First-principles data

Task: estimate the r²SCAN+rVV10 result for the etch step (*O)SiF3 + CF4(g) → *OCF3 + SiF4(g) (CF4 breaking the last Si-O back bond; once the site has reacted with 2 HF) on amorphous SiO2 with 4.1 OH per nm² (at the Si that starts bonded to F at 1.56, F at 1.57, F at 1.57 and O at 1.60 Å, whose 1.60 Å bond breaks, 1.45 nm² cell) (remark: not checked against measurements; a better way to the gas may need less; one patch of a glass that a learned potential made; one site of one small amorphous model; the surface is metastable, as it has a lower form).
Answer: desorption energy of the gaseous product 0.35 eV